Computed values

ωB97M-V/SMD//B3LYP-D4 run on intermediate in the aqueous oxidation of the Si-H bond of Si(OH)-H on an edge of a ten-atom cage cut from silicon and capped with H, as on a (100) face (a cluster model of silicon) by H2O2 with F⁻, 3 further explicit waters, etchant at 1 mol/L, its parts already together, multistep oxidation; at this point: adduct finished: WBI(Si–H_leaving) = 0.86, q_IAO(central Si) = 0.78 e, IAO-derived partial atomic charge on the H being displaced = -0.19 e
ωB97M-V/SMD//B3LYP-D4 run on intermediate in the aqueous oxidation of the Si-H bond of Si(OSiH3)2(SiH3)-H (a cluster model of silicon's native oxide) by H2O2 with F⁻, 3 further explicit waters, etchant at 1 mol/L, its parts already together, multistep oxidation; at this point: adduct finished: WBI(Si–H_leaving) = 0.85, q_IAO(central Si) = 1.22 e, IAO-derived partial atomic charge on the H being displaced = -0.21 e
ωB97M-V/SMD//B3LYP-D4 run on second transition state in the aqueous oxidation of the Si-H bond of Si(OH)-H on an edge of a ten-atom cage cut from silicon and capped with H, as on a (100) face (a cluster model of silicon) by H2O2 with HF, 3 further explicit waters, etchant at 1 mol/L, its parts already together, multistep oxidation; at this point: H-O forms, Si-H breaks, O-O breaks and 2 H transfers finished: WBI(Si–H_leaving) = 0.63, q_IAO(central Si) = 0.86 e, IAO-derived partial atomic charge on the H being displaced = -0.19 e
ωB97M-V/SMD//B3LYP-D4 run on the second transition state in the aqueous cleavage of the Si-H bond of Si(SiH3)3-H (a cluster model of silicon) by HF, 6 further explicit waters, etchant at 1 mol/L, associative path; at this point: Si-H breaks and H transfer finished: WBI(Si–H_leaving) = 0.27, q_IAO(central Si) = 0.46 e, IAO-derived partial atomic charge on the H being displaced = -0.30 e
ωB97M-V/SMD//B3LYP-D4 run on intermediate in the aqueous oxidation of the Si-H bond of Si(OH)-H on an edge of a ten-atom cage cut from silicon and capped with H, as on a (100) face (a cluster model of silicon) by ClO⁻, 3 further explicit waters, etchant at 1 mol/L, multistep oxidation; at this point: adduct finished: WBI(Si–H_leaving) = 0.89, q_IAO(central Si) = 0.76 e, IAO-derived partial atomic charge on the H being displaced = -0.17 e
ωB97M-V/SMD//B3LYP-D4 run on second transition state in the aqueous oxidation of the Si-H bond of SiH2(OH)-H by peracetic acid, 3 further explicit waters, etchant at 1 mol/L, multistep oxidation; at this point: 2 H transfers finished: WBI(Si–H_leaving) = 0.86, q_IAO(central Si) = 1.01 e, IAO-derived partial atomic charge on the H being displaced = -0.21 e
ωB97M-V/SMD//B3LYP-D4 run on second transition state in the aqueous cleavage of the Si-H bond of SiH(SiH3)(OH)-H (a cluster model of silicon) by HF2⁻, 3 further explicit waters, etchant at 1 mol/L, associative path; at this point: Si-H breaks and H transfer finished: WBI(Si–H_leaving) = 0.39, q_IAO(central Si) = 1.14 e, IAO-derived partial atomic charge on the H being displaced = -0.32 e
ωB97M-V/SMD//B3LYP-D4 run on first transition state in the aqueous oxidation of the Si-H bond of Si-H on the dimer of a nine-atom cage cut from Si(100) and capped with H (a cluster model of silicon) by H2O2 with F⁻, 3 further explicit waters, etchant at 1 mol/L, its parts already together, multistep oxidation; at this point: Si-O forms and 2 H transfers finished: WBI(Si–H_leaving) = 0.93, q_IAO(central Si) = 0.19 e, IAO-derived partial atomic charge on the H being displaced = -0.11 e, WBI of the forming Si–O bond = 0.14
ωB97M-V/SMD//B3LYP-D4 run on the second intermediate in the aqueous oxidation of the Si-H bond of SiF3-H by ClO⁻, 3 further explicit waters, etchant at 1 mol/L, multistep oxidation; at this point: adduct finished: WBI(Si–H_leaving) = 0.78, q_IAO(central Si) = 1.71 e, IAO-derived partial atomic charge on the H being displaced = -0.30 e